{"compound": "Ta₂O₅ (amorphous)", "system": "reaction Ta-O + H2O → Ta-OH + H-O of one molecule with one Ta-O bond, single representative site, r(Ta–O) = 2.07 Å, 6 O on the target Ta, 3 Ta on the leaving O, angles to the bond 106°/106°, before the molecule is introduced", "method": "r2SCAN+rVV10", "remark": "a learned potential made the glass", "Bader charge of the attacked Ta [e]": 2.95, "Bader charge of the leaving O [e]": -1.24}